First-principles data

PBEsol on r2SCAN geometries predicts that magnesium impurity atoms dissolved in Ni<sub>3</sub>Si (space group Pm-3m) (rich limits set by the pure elements or spontaneous vacancies, ignoring other compounds) (remark: the same calculation in r2SCAN missed its lab check; this route is in doubt) has an equilibrium activation energy Q for diffusion via Ni vacancies in the Ni-rich limit, measured from its lowest-energy site of 3.81 eV and an activation energy for Ni-vacancy-mediated diffusion at equilibrium under Si-rich conditions, referenced to the most stable site of 1.97 eV.